{"formula": "orthorhombic BaTiO3(100)/cubic GaAs(100) heterojunction, coincidence cell 2", "xc": "r2SCAN+rVV10 with HSE06 band edges", "valence-band offset (BaTiO3 minus GaAs) [eV]": -2.78, "conduction-band offset (BaTiO3 minus GaAs) [eV]": -0.572}